compound & case & theory & remark & energy of the segregated solute minus that of the solute on a substitutional site in bulk Ru [eV] \\
\hline
F solute at the Σ13 (31-40)/[0001] symmetrical tilt grain boundary of hcp Ru & minimum-energy interstitial configuration, one solute per 0.83 nm² & r2SCAN & this method missed its lab check & -1.72 \\